Simulation summary

When YTa3O9 (yttrium tantalum oxide) (P21/m, monoclinic) is calculated with G0W0@r2SCAN, with spin-orbit coupling where it matters, at 300 K, the m*_DOS (holes, G0W0) is 8.21 m_0. We ran DFT (r2SCAN) on PbTi3O7 (lead titanium oxide) (P21/m, monoclinic) and found that its ε∞ (r2SCAN) is 5.94. We ran DFT (r2SCAN) on MgSnF6 (magnesium tin fluoride) (R-3, rhombohedral) (no spin) and found that its mass density is 4.00 g/cm^3 and its cohesive energy per atom is 4.43 eV atom⁻¹. When intermetallic Cr8Ru (I4/mmm, tetragonal) is calculated with DFT (r2SCAN), the shear modulus G is 117 GPa and the elastic modulus (E) is 269 GPa.